We ran r²SCAN on Mo6C5 (C2/m) and found that its average nearest-neighbor distance around Mo (CN = 5) is 2.156 angstrom. When Ti₄Ta₃MoC₆ (P1) is calculated with r²SCAN, the average nearest-neighbor distance around Mo (CN = 5) is 2.184 angstrom. We ran r²SCAN on CaMo2O6 (C2/m) and found that its average nearest-neighbor distance around Mo (CN = 5) is 1.928 angstrom.